Calculated properties

- Fe2 Ni3 Pt1 (C2/m): r2SCAN Fe 3d partial density of states at the Fermi level per eV per Fe atom 0.51, Ni 3d partial density of states at the Fermi level per eV per Ni atom 0.79, Pt 5d partial density of states at the Fermi level per eV per Pt atom 0.25
- PdPtBi4 (P21/c): r²SCAN+rVV10 Pd 4d partial density of states at the Fermi level per eV per Pd atom 0.12, Pt 5d partial density of states at the Fermi level per eV per Pt atom 0.14, Bi 6s partial density of states at the Fermi level per eV per Bi atom 0.031, Bi 6p partial density of states at the Fermi level per eV per Bi atom 0.36